With r2SCAN, we obtain for an O atom (bonded to 1 In, 1 Ga and 1 Zn; 3.29 Å from the defect) at interstitial H (charge +1; as a hydroxyl; nearest metals Zn at 2.6 Å, In at 2.7 Å, In at 2.8 Å, Ga at 3.2 Å and Ga at 3.2 Å) in low-density non-crystalline InGaZnO4 (mass density 5.53 g/cm³) (remark: not checked against measurements; a learned potential made the glass; includes a lasting rearrangement of the glass; without the cell's charged background, about 0.2 eV higher per unit of positive charge; with the core hole its sign may differ) an initial-state O 1s binding-energy shift (relative to its element's mean in the defect-free film) of -0.35 eV and an initial-state O 1s binding-energy shift (relative to the same atom without the defect) of 0.04 eV.